When HfZr3S2Se6 [Pm] (+3% uniaxial strain along [010]) is calculated with PBE+D3(BJ), the volume is 24 Å³ per atom.
When ordered In0.25Ga0.75Te [P3m1] is calculated with PBE+D3(BJ), the volume is 31 Å³ per atom.